First-principles data

r2SCAN+rVV10 run on 0.50 ML O/W(110) in the (2×1) phase (3-fold hollow sites), HfCl4 adsorbed, cell footprint 1.13 nm² (remark: not checked against measurements) finished: adsorption energy for molecular (undissociated) adsorption, negative if favorable = -2.18 eV
ωB97X-D3(BJ) run on gaseous Ga(allyl)Me2, name: (allyl)dimethylgallium finished: net Hirshfeld charge on the Ga atom = 0.48 e, Hirshfeld partial charge on the allyl moiety = -0.15 e, Hirshfeld group charge of each methyl ligand = -0.17 e